amorphous InGaZnO4 of low density (5.24 g/cm³), In atom (bonded to 6 O; 3.85 Å from the defect) at an O vacancy holding two H (charge +2; as one H on metal and a hydroxyl; the missing O was bonded to 2 In and 1 Ga; nearest metals Ga at 1.8 Å, In at 2.3 Å, In at 2.4 Å, Ga at 3.2 Å and In at 3.4 Å) / HSE06 on r²SCAN geometries (remark: such values missed their lab check, which had only other elements; a learned potential made the glass) / ¹¹⁵In nuclear quadrupole coupling constant (C_Q) 186 MHz
amorphous SiO₂ with 4.1 OH per 100 Å² of surface, reaction [CHO2]* + Mo(CO)6 → [CHO2]Mo(CO)5* + CO at a full inhibitor layer of HCOOH (bound by HCOOH + OH* → CHO2* + H2O; 4.1 per nm²), less one molecule per cell,, 1.45 nm² periodic slab, gas held at 10 Pa / transition-state theory on HSE06-D3(BJ)//r²SCAN+rVV10 (remark: not checked against measurements; one patch of a glass that a learned potential made; the slab has a lower form; with estimated vibrations) / Arrhenius desorption energy E_des of the gaseous product, T = 250 °C 0.08 eV / common logarithm of k_des in s⁻¹ for the volatile product at 250 °C 12.7
splitting of CH₃C(CH₂)(CH₃)N* into co-products CH₃C(CH₃)N* and CH₂* on the (321) face of molybdenum / RPBE//rev-vdW-DF2 (remark: not checked against measurements) / reaction energy for separately adsorbed reactants and products 0.05 eV
monoclinic HfO₂ (P2₁/c), interstitial fluorine atom / r²SCAN with HSE06 band edges (remark: a lower state may be missing; the guest may have taken a host atom's site; the host's gap may be too narrow; the carriers probably lie mostly on the host's atoms) / (+/-) charge transition level above the VBM 1.66 eV / (+/-) charge transition level below the CBM 4.03 eV
loss of the cyclo-CCH₂CH₂CHCHCH₂CH₂CH ligand from Ru(cyclo-CCH₂CH₂CHCHCH₂CH₂CH)(CH₂CHCH₂)₂* to the Ru(0001) surface, leaving Ru(CH₂CHCH₂)₂* / optB88-vdW//rev-vdW-DF2 (remark: this method puts whole depositions too far uphill) / reaction energy for separately adsorbed reactants and products -0.50 eV